| compound | case | theory | remark | total Bader charge of the atoms that came from the gas (at the transition state) [e] | total Bader charge of the atoms that came from the gas (with the products adsorbed) [e] |
|---|---|---|---|---|---|
| clean (101̄0) face of beta-Si₃N₄ | etch step CH3Cl(g) → CH3 (on 1 N) + Cl (on 1 Si), with the surface's N-Si parted (CH3Cl breaking its C-Cl bond), 1.32 nm² cell | r2SCAN+rVV10 | charges from the smooth valence density | -0.10 | -0.32 |
| (101) surface of α-cristobalite SiO₂ with a single-silanol density of 4.9 nm⁻² | etch step (*O)3Si(CF3) + H2O(g) → (*O)2Si(CF3)(OH) + *OH (H2O breaking the Si-O back bond), 1.63 nm² cell | r2SCAN+rVV10 | charges from the smooth valence density | -0.07 | -0.08 |